Computed values

ordered ZrAl0.5In0.5 (I4/mmm) was studied in r2SCAN+SOC, where its electronic density of states near the Fermi level (within about 0.2 eV) equals 0.619 states/eV per atom and its average band velocity magnitude at EF equals 4.786 10⁵ m/s.
Sn4ZnPbS2Te4 (Cm) was studied in DFT (PBEsol), where its speed of sound (shear waves, polycrystal) equals 1.453 km/s and its ΘD (elastic) equals 156.7 K.
Ba2ICl3 (Cm) was studied in PET-OMat-S (machine-learned potential) (remark: doubtful: it includes the strain energy of another functional's geometry), where its formation energy from the elements equals -2.47 eV/atom.
VAu3S3Se (R3m) was studied in HSE06 hybrid DFT, where its lowest zone-center optical phonon frequency (negative if imaginary) equals 27.80 1/cm.